Calculated properties

a mean-field microkinetic model on r²SCAN+rVV10//rev-vdW-DF2 (worse than guessing on published processes) gives thermal atomic layer deposition of Ir by sequential exposure of Ir(211) to (η⁵-C₅H₅)Ir(η⁴-C₄H₆) and N2H4 (doses: 10 Pa for 2 s then 100 Pa for 10 s, with 5 s purges) (remark: this model missed its lab check; every site acts as a step edge in the model; the precursor already loosens a ligand as it lands; the model has no sink for the precursor's carbon, so any that stays limits growth; no growth of Ir, with solid C favoured; that may be false, as this functional puts deposition too far uphill; not yet steady) a net Ir growth per cycle at 200 °C of 0.14 atoms/nm².